A Cl-for-O substitution (ClO) in Ba5Pt2O9 [P321, No. 150] (on the 6g position, fractional coordinates 0.18, 0.49, 0.03) was studied in r²SCAN with HSE06 band edges, where its unpaired electron number in the q = +1 state equals 0.00, its unpaired electron number in the q = 0 state equals 1 and its unpaired electron number in the q = -1 state equals 0.00.
Antisite Mg on the Ga sublattice (MgGa) in MgGa2SiN4 [I-42m, No. 121] was studied in r²SCAN with HSE06 band edges (remark: further charges may be stable), where its unpaired electron number in the q = 0 state equals 1 and its unpaired electron number in the q = -1 state equals 0.00.
A Mn-for-Zn substitution (MnZn) in ZnBeGe2N4 [I-4, No. 82] was studied in r²SCAN with HSE06 band edges, where its unpaired electron number in the q = +3 state equals 2, its unpaired electron number in the q = +2 state equals 3, its unpaired electron number in the q = +1 state equals 4 and its unpaired electron number in the q = 0 state equals 5.
A vacancy on the H sublattice (VH) in C2H9BKN [P2_1/c, No. 14] (reduced coordinates (0.1, 0.54, 0.23), position 4e) was studied in r²SCAN+rVV10 with HSE06 band edges (remark: further charges may be stable), where its unpaired electron number in the q = +1 state equals 0.00, its unpaired electron number in the q = 0 state equals 1 and its unpaired electron number in the q = -1 state equals 0.00.
A vacancy on the F sublattice (VF) in α-calcium pentafluoroaluminate [C2/c, No. 15] (8f site, fractional coordinates 0.22, 0.02, 0.61) was studied in r²SCAN with HSE06 band edges, where its unpaired electron number in the q = +1 state equals 0.00, its unpaired electron number in the q = 0 state equals 1 and its unpaired electron number in the q = -1 state equals 0.00.
An Yb-for-La substitution (YbLa) in α-La2WO6 (at (0, 0.04, 0), Wyckoff 2a) was studied in r²SCAN with HSE06 band edges, where its unpaired electron number in the q = +1 state equals 2, its unpaired electron number in the q = 0 state equals 1 and its unpaired electron number in the q = -1 state equals 0.00.
Within r²SCAN with HSE06 band edges, a Fe-for-Ga substitution (FeGa) in ordered Ga0.75Al0.25P [P-43m, No. 215] is found to have an unpaired electron number in the q = 0 state of 5, an unpaired electron number in the q = -1 state of 4 and an unpaired electron number in the q = -2 state of 3.
Fe on Y's site in BaYAgSe3 [Cmcm] was studied in r²SCAN+rVV10 with HSE06 band edges, where its unpaired electron number in the q = 0 state equals 5 and its unpaired electron number in the q = -1 state equals 4.